crystal, symmetry, system, functional, remark, electron work function [eV]
Y2ScRh3, -, "(010) film, about 14 Å thick ({110} on the underlying cubic axes), with Co for the outermost Rh", BEEF-vdW, -, 3.42
HfPd3Al2(10-10) surface, #164, 11.5 Å film, DFT-HSE06, -, 3.67
Zr5Se4, I4/m, "(001) surface, 5.4 Å film", DFT-PBEsol, -, 3.47
Ca2NiCu(11-20) surface, #160, 4.0 Å film, DFT-PBEsol, -, 3.32
ScTaGa(001) surface, #129, 14.9 Å film, DFT-PBEsol, -, 3.59
La2AgGa2(100) surface, #127, 7.1 Å film, DFT-PBEsol, -, 3.01
Co4NiIn5(110) surface, #123, 8.7 Å film, HSE12, doubtful, 4.15
Sc2HfIn3(110) surface, #123, 8.9 Å film, HSE12s, -, 3.79